low-density a-InGaZnO4 (ρ = 5.24 g/cm³), In atom (bonded to 5 O at 2.04 to 2.14 Å), quenched, defect-free, sample ID 4 by LAK on r2SCAN geometries (remark: such values missed their lab check, which had only other elements; a learned potential made the glass) → quadrupole coupling constant C_Q of ¹¹⁵In 211 MHz